DFT results

With r²SCAN+rVV10, we obtain for tetragonal RbLaTe4 (space group P4/nbm, no. 125) a number of 4p electrons per rubidium atom in filled states of 6.0, a normalized first moment of the occupied Rb 4p projected density of states about the VBM of -11.53 eV, a number of 5d electrons per lanthanum atom in filled states of 1.9, a number of 4f electrons per lanthanum atom in filled states of 0.2, a normalized first moment of the occupied La 4f projected density of states about the VBM of -1.60 eV and a number of 5s electrons per tellurium atom in filled states of 1.8.
Calculations on triclinic C8H16Cl6O5Re2 (space group P-1, no. 2) with r²SCAN+rVV10 yield a number of 2p electrons per oxygen atom in filled states of 4.4, a normalized first moment of the occupied O 2p projected density of states about the VBM of -4.98 eV, a number of 3p electrons per chlorine atom in filled states of 5.4 and a normalized first moment of the occupied Cl 3p projected density of states about the VBM of -2.63 eV.